With r2SCAN on HSE06 geometries, we obtain for C on O's site next to Lu on Hf's site in monoclinic HfO2 in P21/c (charge 0, spin 1/2, on the O site with 3 Hf at a mean 2.08 Å, about C1 symmetry, nucleus: Hf with 7 O at 2.05 to 2.22 Å, 3.07 Å from the atom with the most spin) (remark: the isotropic part lacks core polarization) a Hf-177 isotropic HFCC of 10.7 MHz and a ¹⁷⁷Hf anisotropic hyperfine parameter b (A∥ = a + 2b) of 0.83 MHz.